* Nd3CuSiS7 (P63), (10-10) surface: DFT (r2SCAN) surface energy σ 0.69 J/m^2
* tetragonal TaP (#109), (102) surface plane: DFT (r2SCAN) surface energy σ 2.66 J/m^2
* orthorhombic Na3VO4 (#31), (230) surface plane: DFT (r2SCAN) surface energy σ 0.43 J/m^2
* rhombohedral Zr2Ru3OsSi2 (#160), (11-20) surface plane: DFT (r2SCAN) surface energy σ 2.22 J/m^2
* Y2ZnSe4 (Pnma), (001) surface: r²SCAN+rVV10 surface energy σ 0.72 J/m^2
* MgCdAs4 (F222), (315) surface: DFT (r2SCAN) (remark: may be polar) surface energy σ 0.60 J/m^2
* Sr2BiScO6 (P21/c), (10-1) surface: DFT (r2SCAN) surface energy σ 1.27 J/m^2
* pyrochlore Y2Ge2O7 (#227), (331) surface plane: DFT (PBEsol) (remark: may be polar) surface energy σ 1.53 J/m^2
* cubic LiFe3Rh4 (#229), (110) surface plane: DFT (r2SCAN) surface energy σ 2.13 J/m^2
* monoclinic Sr3Ta2O8 (#15), (11-1) surface plane: DFT (r2SCAN) surface energy σ 0.62 J/m^2
* tetragonal Nb5CoGa2 (#140), (101) surface plane: DFT (r2SCAN) surface energy σ 2.38 J/m^2
* antiperovskite Fe3InN (Pm-3m), (100) surface: DFT (r2SCAN) surface energy σ 1.25 J/m^2
* MnSc2O4 (Fd-3m), (310) surface: r²SCAN+U surface energy σ 1.52 J/m^2
* hexagonal Y2CSe (#194), (10-11) surface plane: DFT (r2SCAN) surface energy σ 1.28 J/m^2
* monoclinic FeCo2Ge2As4 (#14), (30-2) surface plane, without spin polarization: DFT (r2SCAN) surface energy σ 1.14 J/m^2
* tetragonal Zr6GeSb (#81), (001) surface plane: DFT (r2SCAN) surface energy σ 1.65 J/m^2